Simulation summary

Calculations on ZnBe3Se4 [I-42m, no. 121] with r2SCAN meta-GGA yield a density of 4.59 g/cm³, an energy above competing phases of 15 meV/atom and a cohesive energy of 3.77 eV/atom. Calculations on HfTa2P [I-4] with r2SCAN meta-GGA yield a density of 13.91 g/cm³, an energy above competing phases of 67 meV/atom, a cohesive energy of 7.15 eV/atom and a states at Fermi level of 0.59 per eV per atom. With r2SCAN meta-GGA, we obtain for Ho3Ni6Ga2 [Im-3m, no. 229] a density of 9.64 g/cm³, an energy above competing phases of -19 meV/atom and a states at Fermi level of 0.61 per eV per atom. With r2SCAN meta-GGA, we obtain for Nb2As3 [C2/m, no. 12] a density of 7.02 g/cm³, an energy above competing phases of 168 meV/atom, a cohesive energy of 4.81 eV/atom and a states at Fermi level of 0.45 per eV per atom. With r2SCAN meta-GGA, we obtain for ZrCuSiAs [P4/nmm, no. 129] a density of 6.62 g/cm³, an energy above competing phases of 14 meV/atom, a cohesive energy of 4.96 eV/atom and a states at Fermi level of 0.15 per eV per atom. With r2SCAN meta-GGA, we obtain for BaBi2O4 [C2/m, no. 12] a density of 6.82 g/cm³, an energy above competing phases of -29 meV/atom and a cohesive energy of 4.40 eV/atom. With r2SCAN meta-GGA, we obtain for SmNi2Sb2 [P4/nmm, no. 129] a density of 8.72 g/cm³, an energy above competing phases of 26 meV/atom and a states at Fermi level of 0.39 per eV per atom. Calculations on BaAgGe [Imm2, no. 44] with r2SCAN meta-GGA yield a density of 6.64 g/cm³, an energy above competing phases of 33 meV/atom, a cohesive energy of 3.41 eV/atom and a states at Fermi level of 0.17 per eV per atom. Calculations on Li5AlO4 [Pmmn] with r2SCAN meta-GGA yield a density of 2.27 g/cm³, an energy above competing phases of 6 meV/atom and a cohesive energy of 4.67 eV/atom. In the lab, Li5AlO4 (phase not stated) shows a density of 2.22 g/cm³. Calculations on Sc4SiTe3 [P63/mmc, no. 194] with r²SCAN+rVV10 yield a density of 5.08 g/cm³, an energy above competing phases of 12 meV/atom, a cohesive energy of 4.89 eV/atom and a states at Fermi level of 0.43 per eV per atom. With rev-vdW-DF2, we obtain for HfSeI [Pmmn, no. 59] a density of 7.64 g/cm³, an energy above competing phases of 11 meV/atom and a states at Fermi level of 0.34 per eV per atom. With r2SCAN meta-GGA, we obtain for BaPdCuAl5 [P4mm, no. 99] a density of 4.60 g/cm³, an energy above competing phases of 83 meV/atom, a cohesive energy of 3.89 eV/atom and a states at Fermi level of 0.42 per eV per atom. With r2SCAN meta-GGA, we obtain for Ag2InGaTe4 [I-4] a density of 5.84 g/cm³, an energy above competing phases of 1 meV/atom and a cohesive energy of 2.86 eV/atom. Calculations on K2GdCl5 [Pnma] with r²SCAN+rVV10 yield a density of 3.27 g/cm³, an energy above competing phases of -39 meV/atom and a cohesive energy of 4.14 eV/atom. With r2SCAN meta-GGA, we obtain for O-phase Ti2NbAl a density of 5.34 g/cm³, an energy above competing phases of -11 meV/atom, a cohesive energy of 5.15 eV/atom and a states at Fermi level of 0.70 per eV per atom. Calculations on zirconium silicon sulfide [P4/nmm, no. 129] with r2SCAN meta-GGA yield a density of 4.90 g/cm³, an energy above competing phases of -101 meV/atom, a cohesive energy of 5.79 eV/atom and a states at Fermi level of 0.12 per eV per atom. Experiment gives it a density of 4.91 g/cm³ (tetragonal, directly measured density). With r2SCAN meta-GGA, we obtain for NiSi3P4 [I-42m, no. 121] a density of 3.20 g/cm³, an energy above competing phases of -13 meV/atom and a cohesive energy of 4.32 eV/atom. With vdW-DF-cx, we obtain for Si2Te [Pmmn, no. 59] a density of 4.20 g/cm³, an energy above competing phases of 92 meV/atom and a states at Fermi level of 0.14 per eV per atom. With r²SCAN+rVV10, we obtain for MnTa3Se8 [P-3m1, no. 164] a density of 7.53 g/cm³, an energy above competing phases of 22 meV/atom, a cohesive energy of 5.03 eV/atom and a states at Fermi level of 0.45 per eV per atom. Calculations on Ca3Ac2Ge4 [P21/c] with r2SCAN meta-GGA yield a density of 5.69 g/cm³, an energy above competing phases of -72 meV/atom and a cohesive energy of 4.07 eV/atom. With r2SCAN meta-GGA, we obtain for Mn2Fe3Si [I41/amd, no. 141] a density of 7.14 g/cm³, an energy above competing phases of 77 meV/atom, a cohesive energy of 4.29 eV/atom and a states at Fermi level of 0.56 per eV per atom. With r2SCAN meta-GGA, we obtain for SrCaAg [P21/c] a density of 3.69 g/cm³, an energy above competing phases of 12 meV/atom, a cohesive energy of 2.45 eV/atom and a states at Fermi level of 0.71 per eV per atom. Calculations on NdZnBi2 [P4/nmm, no. 129] with r²SCAN+rVV10 yield a density of 9.71 g/cm³, an energy above competing phases of 109 meV/atom and a states at Fermi level of 0.41 per eV per atom. Calculations on YCu2Sb2 [P4/nmm] with r²SCAN+rVV10 yield a density of 7.37 g/cm³, an energy above competing phases of 215 meV/atom, a cohesive energy of 4.00 eV/atom and a states at Fermi level of 0.24 per eV per atom. With r2SCAN meta-GGA, we obtain for Al2GeSe [I-42d, no. 122] a density of 3.60 g/cm³, an energy above competing phases of 13 meV/atom and a cohesive energy of 3.83 eV/atom. Calculations on CrSi2-type tantalum digermanide with optB86b-vdW yield a density of 11.21 g/cm³, an energy above competing phases of -35 meV/atom and a states at Fermi level of 0.41 per eV per atom. In experiments on it, the density is 11.392 g/cm³ (CrSi2 type, X-ray density). Calculations on Ac6IrO12 [R-3, no. 148] with r2SCAN meta-GGA yield a density of 8.67 g/cm³, an energy above competing phases of 9 meV/atom and a cohesive energy of 6.33 eV/atom. With r2SCAN meta-GGA, we obtain for AgHg2BS4 [I-4, no. 82] a density of 6.45 g/cm³, an energy above competing phases of 49 meV/atom and a cohesive energy of 2.98 eV/atom. With r2SCAN meta-GGA, we obtain for Mg3Ag6Zn [P21/m, no. 11] a density of 7.53 g/cm³, an energy above competing phases of 15 meV/atom, a cohesive energy of 2.52 eV/atom and a states at Fermi level of 0.27 per eV per atom. Calculations on LiRu2Si [Fm-3m] with r2SCAN meta-GGA yield a density of 8.23 g/cm³, an energy above competing phases of 81 meV/atom, a cohesive energy of 5.05 eV/atom and a states at Fermi level of 0.89 per eV per atom. Calculations on Ba3Nb6Si4O26 [P-62m] with r2SCAN meta-GGA yield a density of 4.55 g/cm³, an energy above competing phases of -14 meV/atom and a cohesive energy of 6.62 eV/atom. With r²SCAN+D4, we obtain for Bi2GeTe4 [R-3m, no. 166] a density of 7.24 g/cm³ and an energy above competing phases of 27 meV/atom. In experiments on Bi2GeTe4 (R-3m), the density is 7.54 g/cm³ (hexagonal, experimental density).